orthorhombic Cu2SiS3 [Imm2]
functional: r2SCAN
a: 3.634 Å
cell length b: 10.92 Å
lattice parameter c: 5.273 Å
density: 3.990 g cm⁻³
mean nearest-neighbour distance: 2.182 Å
Si–neighbour distance averaged over the 4 closest atoms: 2.180 Å
measured: Cu2SiS3 (hexagonal (wurtzite), P63mc): density 3.81 g/cm³ (experimental, not X-ray)

orthorhombic Ga4Zn3Ca2Si [C222], cadmium-on-gallium substitution (CdGa) (site 3 of 3), 1 out of 12
functional: r2SCAN
a: 5.826 Å
cell length b: 5.830 Å
lattice parameter c: 11.12 Å
⟨d_NN⟩ (dopant site, 5-fold coordination): 2.657 Å
relative change in volume per atom: 1.434 %

orthorhombic WNbTa2S8 [Pmm2], arsenic-on-sulfur substitution (AsS) (site 4 of 4), 1 out of 32
functional: r2SCAN+D3(BJ)
a: 3.294 Å
cell length b: 12.27 Å
lattice parameter c: 5.700 Å
⟨d_NN⟩ (dopant site, 3-fold coordination): 2.565 Å
relative change in volume per atom: 0.262 %

tetragonal NiPt2Co3Fe6 [P4mm], copper-on-cobalt substitution (CuCo) (14-fold site), x_Cu = 16.7%
functional: PBEsol
a: 2.665 Å
lattice parameter c: 19.97 Å
⟨d_NN⟩ (dopant site, 14-fold coordination): 2.619 Å
relative change in volume per atom: 0.402 %

hexagonal Ni2Ta9S6 [P-62m], selenium-on-sulfur substitution (SeS) (4-fold site), x_Se = 16.7%
functional: r2SCAN
a: 10.15 Å
lattice parameter c: 3.396 Å
⟨d_NN⟩ (dopant site, 4-fold coordination): 2.582 Å
relative change in volume per atom: 0.752 %

hexagonal NiCo3 [P-6m2], iron-on-cobalt substitution (FeCo) (next to 9 Co and 3 Ni), x_Fe = 16.7%
functional: PBEsol
a: 2.455 Å
lattice parameter c: 7.998 Å
⟨d_NN⟩ (dopant site, 12-fold coordination): 2.473 Å
relative change in volume per atom: 0.824 %

cubic perovskite NbBaO3 [Pm-3m], lithium-on-niobium substitution (LiNb), 1 out of 8
functional: r2SCAN
a: 4.102 Å
⟨d_NN⟩ (dopant site, 6-fold coordination): 2.179 Å
relative change in volume per atom: 0.147 %

Au4Cu5Zn [C2/m]
functional: r2SCAN
a: 13.93 Å
cell length b: 3.905 Å
lattice parameter c: 5.391 Å
density: 13.71 g cm⁻³
mean nearest-neighbour distance: 2.645 Å
β (conventional cell): 104.6 deg

2H-AlCuO2 [P63/mmc], platinum-on-copper substitution (PtCu), 1 out of 8
functional: r2SCAN
a: 2.837 Å
lattice parameter c: 11.43 Å
⟨d_NN⟩ (dopant site, 2-fold coordination): 1.994 Å
relative change in volume per atom: 0.601 %

AuInSb [P3m1]
functional: r2SCAN
a: 4.100 Å
lattice parameter c: 5.092 Å

orthorhombic Al8Rh2Ti [Immm], cobalt-on-rhodium substitution (CoRh), 1 out of 6
functional: r2SCAN
a: 3.914 Å
cell length b: 7.441 Å
lattice parameter c: 11.44 Å
⟨d_NN⟩ (dopant site, 10-fold coordination): 2.575 Å
relative change in volume per atom: -0.939 %

monoclinic Sn5Ag6 [C2/c]
functional: r2SCAN
a: 12.06 Å
cell length b: 7.808 Å
lattice parameter c: 10.62 Å